## alpha-quartz silica, O-site S complexed with a native O interstitial, charge +1, spin 1/2, about C1 symmetry, nucleus: S with 1 O at 1.57 Å and 1 Si at 2.17 Å, part of the defect and with the most spin
DD-PBE0 on HSE06 geometries results
remark: the isotropic part lacks core polarization
isotropic ³³S hyperfine constant: 28.5 MHz
anisotropic ³³S hyperfine parameter b (A∥ = a + 2b): 79.5 MHz

## BN (F-43m), C on B's site next to S on N's site, charge +1, spin 1/2, about C3v symmetry, nucleus: S with 3 B at 1.77 Å and 1 C at 1.99 Å, part of the defect, 1.99 Å from the atom with the most spin
r2SCAN on HSE06 geometries results
remark: the isotropic part lacks core polarization
isotropic ³³S hyperfine constant: 154 MHz
anisotropic ³³S hyperfine parameter b (A∥ = a + 2b): 15.3 MHz

## zinc-blende GaP (F-43m), S on P's site next to a vacancy of Ga, charge 0, spin 1, about C3v symmetry, nucleus: S with 3 Ga at 2.35 Å, part of the defect, 3.81 Å from the atom with the most spin
DD-PBE0 on HSE06 geometries results
remark: the isotropic part lacks core polarization
isotropic ³³S hyperfine constant: -1.39 MHz
anisotropic ³³S hyperfine parameter b (A∥ = a + 2b): -0.07 MHz